DFT results

monoclinic ScInSi2O7 (space group C2) by DFT (PBEsol) (remark: doubtful: it includes the strain energy of another functional's geometry) -> ΔH_mix relative to In2Si2O7 (C2/m) and Sc2Si2O7 (C2/m) 3.386 meV per atom